* Ce:MgZnO2 (Pmc2₁) at [Ce] = 6.6×10²⁰ cm⁻³, i.e. 3.12% of the Zn sites, neutral dopants arranged periodically in an ordered alloy, fixed undoped r2SCAN cell, without spin-orbit interaction: LAK on r2SCAN geometries (remark: the same calculation in HSE06 missed its lab check) rise of the absorption edge (undoped host with as many electrons in rigid bands) 0.746 eV, optical effective mass (undoped host with as many electrons in rigid bands) 0.441 m_e, unscreened plasma energy (undoped host with as many electrons in rigid bands) 1.44 eV
* cubic nickel disilicide (Fm-3m), vacancy-mediated Mo diffusion, substitutional on the Ni site, paired with V_Ni: optB86b-vdW on r2SCAN geometries (remark: the same calculation in r2SCAN missed its lab check; an upper bound) activation energy of diffusion at a fixed vacancy concentration 2.59 eV